First-principles data

When a vacant Ga site in wurtzite GaN (charge -1, spin 1, about Cs symmetry, nucleus: Ga with 4 N at 1.86 to 1.98 Å, 3.85 Å from the atom with the most spin, mean of 2 alike) is calculated with PBEsol on HSE06 geometries (remark: the isotropic part lacks core polarization), the Fermi contact term for ⁶⁹Ga is -11.2 MHz and the anisotropic part (A∥ − a_iso)/2 of the ⁶⁹Ga hyperfine interaction is 0.81 MHz.
We ran HSE on a pair made of a N-for-O substitution and antisite Ga on the Zn sublattice in InGaZnO₄ [P2/m] (Ga and Zn ordered in rows, charge +1, spin 1/2, on the O site with 2 Ga and 2 Zn at a mean 2.03 Å, about Cs symmetry, nucleus: Ga with 4 O at 1.87 to 2.17 Å and 1 N at 1.96 Å, 1.96 Å from the atom with the most spin, mean of 2 alike) (remark: the isotropic part lacks core polarization) and found that its Fermi contact term for ⁶⁹Ga is -106 MHz and its anisotropic part (A∥ − a_iso)/2 of the ⁶⁹Ga hyperfine interaction is -1.49 MHz.
We ran PBEsol on HSE06 geometries on a pair made of a vacant Ga site and a N-for-O substitution in β-Ga₂O₃ (charge -1, spin 1/2, on the Ga site with 4 O at a mean 1.84 Å and the O site with 3 Ga at a mean 1.87 Å, about C1 symmetry, nucleus: Ga with 6 O at 1.89 to 2.14 Å, 4.28 Å from the atom with the most spin) (remark: this charge is never the stable one; the isotropic part lacks core polarization) and found that its Fermi contact term for ⁶⁹Ga is 12.9 MHz and its anisotropic part (A∥ − a_iso)/2 of the ⁶⁹Ga hyperfine interaction is 1.51 MHz.
When a vacancy of As next to a vacancy of Ga in zinc-blende GaAs [F-43m] (charge +1, spin 1/2, about Cs symmetry, nucleus: Ga with 4 As at 2.45 to 2.47 Å, 2.45 Å from the atom with the most spin) is calculated with DD-PBE0 on HSE06 geometries (remark: sensitive to the k-mesh; the isotropic part lacks core polarization), the Fermi contact term for ⁶⁹Ga is -36.6 MHz and the anisotropic part (A∥ − a_iso)/2 of the ⁶⁹Ga hyperfine interaction is 2.69 MHz.